Formula	Symmetry	Case	Method	Result
monoclinic WNi₅PtCu₅	Cm	at 5 GPa	r2SCAN	longest Pt bond length in the first coordination shell 2.617 Å; relative volume variation -2.250 %
SnPt3S8	C2/m	+1.2% biaxial strain in the (100) plane	r2SCAN+rVV10	longest Pt bond length in the first coordination shell 2.410 Å; strain along the (100) plane normal -2.057 %
orthorhombic NiPt	Amm2	+1% uniaxial strain along [001]	r2SCAN	longest Pt bond length in the first coordination shell 2.836 Å; mean strain normal to the load axis -0.381 %
orthorhombic V₂Pt₃	Immm	at 1.5 GPa	r2SCAN	longest Pt bond length in the first coordination shell 2.792 Å; relative volume variation -0.569 %
NbPt3	Pmmn	-1% biaxial strain in the (001) plane	r2SCAN	longest Pt bond length in the first coordination shell 2.858 Å; strain along the (001) plane normal 0.937 %